Computed values

germanium vacancy (V_Ge) in the vicinity of the Ge(001)-SiO$_2$ interface, in Ge, 7.7 Å from interface 1, site coordinated by 4 Ge, E$_F$ at the Ge VBM, chemical potential referenced to Ge by HSE (remark: one site in one model; not converged with the cell's size; not checked against measurements) => formation energy of the +1 charge state 3.60 eV, formation energy of the 0 charge state 3.28 eV, formation energy of the -1 charge state 3.25 eV, formation energy of the -2 charge state 3.39 eV, formation energy of the -3 charge state 4.05 eV
amorphous indium zinc oxide with an atomic In:Zn ratio of 1:2, O atom (bonded to 1 In and 3 Zn; 4.00 Å from the defect) at an O vacancy holding two H (charge 0; as two H on metals; the missing O was bonded to 1 In and 3 Zn; nearest metals Zn at 1.9 Å, Zn at 2.0 Å, In at 2.1 Å, Zn at 2.7 Å and Zn at 2.9 Å) by LAK on r2SCAN geometries (remark: such values missed their lab check; a learned potential made the glass) => ¹⁷O QCC (C_Q) -4.15 MHz
GaN (gallium(III) nitride), Be$_{\mathrm{i}}$–B$_{\mathrm{Ga}}$ complex, charge +2, Cs symmetry, local vibrational mode: the highest of 13, mainly a stretch of N-B by RPBE at r2SCAN's lattice => ω$_{harm}$ 1131 1/cm
the aqueous equilibrium [Ca(H3SiO4)(H2O)6]⁺ ⇌ [Ca(H2SiO4)(H2O)6] + H⁺, ligand, in any protonation state: silicate by PBE0-D3(BJ)/SMD//B3LYP-D4 with 12 explicit outer waters (remark: the same calculation in ωB97M-V/SMD missed its lab check; the method's mean absolute error on like measurements is 2.2 log units) => acidity constant pK_a at 25 °C 10.1